{"compound": "trigonal BeCd2SSe2", "space_group": "P3m1", "method": "MACE-MPA-0 (machine-learned potential)", "Hill shear modulus [GPa]": 16.08, "Hill-averaged Young's modulus [GPa]": 43.67, "elastic modulus C11 [GPa]": 74.88, "elastic modulus C12 [GPa]": 38.01, "elastic modulus C13 [GPa]": 33.11, "elastic modulus C33 [GPa]": 108.8}
{"compound": "rhombohedral InHf2S", "space_group": "R3m", "method": "PET-MAD-S 1.6 (machine-learned potential)", "Hill shear modulus [GPa]": 47.71, "Hill-averaged Young's modulus [GPa]": 126.6, "elastic modulus C11 [GPa]": 176.5, "elastic modulus C12 [GPa]": 93.70, "elastic modulus C13 [GPa]": 99.43, "elastic modulus C33 [GPa]": 160.4}
{"compound": "hexagonal InCuBa", "space_group": "P-6m2", "method": "PET-MAD-S 1.6 (machine-learned potential)", "Hill shear modulus [GPa]": 8.33, "Hill-averaged Young's modulus [GPa]": 23.25, "elastic modulus C11 [GPa]": 50.64, "elastic modulus C12 [GPa]": 42.60, "elastic modulus C13 [GPa]": 30.77, "elastic modulus C33 [GPa]": 38.77}
{"compound": "orthorhombic Hg4S3Te", "space_group": "Pmn2_1", "method": "GGA-PBEsol", "Hill shear modulus [GPa]": 14.30, "Hill-averaged Young's modulus [GPa]": 39.42, "Poisson's ratio (Voigt–Reuss–Hill average)": 0.378, "speed of sound (longitudinal, polycrystalline) [km s⁻¹]": 3.066, "v_t (polycrystal) [km s⁻¹]": 1.357, "Debye temperature (elastic) [K]": 151.2}
{"compound": "orthorhombic MoTaGe2Si2", "space_group": "Amm2", "method": "SevenNet-l3i5 (machine-learned potential)", "Hill shear modulus [GPa]": 83.17, "Hill-averaged Young's modulus [GPa]": 215.0, "Poisson's ratio (Voigt–Reuss–Hill average)": 0.292, "speed of sound (longitudinal, polycrystalline) [km s⁻¹]": 5.664, "v_t (polycrystal) [km s⁻¹]": 3.067, "Debye temperature (elastic) [K]": 413.4}
{"compound": "RbLi2VO4", "space_group": "I-42m", "method": "PET-MAD-S 1.6 (machine-learned potential)", "Hill shear modulus [GPa]": 21.83, "Hill-averaged Young's modulus [GPa]": 57.87, "elastic modulus C11 [GPa]": 90.34, "elastic modulus C12 [GPa]": 58.51, "elastic modulus C13 [GPa]": 29.48, "elastic modulus C33 [GPa]": 86.80}
{"compound": "monoclinic Zn2HgCd3Se6", "space_group": "Cm", "method": "Stillinger-Weber (force field)", "Hill shear modulus [GPa]": 27.46, "Hill-averaged Young's modulus [GPa]": 71.06, "highest Gamma-point phonon wavenumber of the calculated cell [cm^-1]": 313.0, "enthalpy of mixing ΔH_mix from the P3m1 end members Hg2ZnSe3 and Cd2ZnSe3 [meV/atom]": 0.211, "Poisson's ratio (Voigt–Reuss–Hill average)": 0.294, "speed of sound (longitudinal, polycrystalline) [km s⁻¹]": 3.932}
{"compound": "orthorhombic Cd5S2Te3", "space_group": "Imm2", "method": "GGA-PBEsol", "Hill shear modulus [GPa]": 15.26, "Hill-averaged Young's modulus [GPa]": 41.31, "Poisson's ratio (Voigt–Reuss–Hill average)": 0.353, "speed of sound (longitudinal, polycrystalline) [km s⁻¹]": 3.471, "v_t (polycrystal) [km s⁻¹]": 1.653, "Debye temperature (elastic) [K]": 178.1}